Calculated properties

Task: estimate the HSE result for the $\mathrm{Hf_{Al}}$–$\mathrm{N_{O}}$ complex in theta-aluminum oxide (remark: the host may rearrange around Hf_Al–N_O(+3)).
Answer: total magnetic moment in charge state +3 1 μ_B